The (11-20) facet of rhombohedral SrCu2Ga intermetallic (R-3m, no. 166) (6.3 Å thin film) was studied in PET-MAD-S 1.6 (machine-learned potential), where its surface energy per unit area equals 1.07 J m⁻².
Within revPBE, the point defect Pb_{Ga} in cubic LiPdGa2 intermetallic (Fm-3m, no. 225) (1 out of 16) is found to have an electronic density of states near the Fermi level (within about 0.4 eV) of 0.269 states/eV per atom.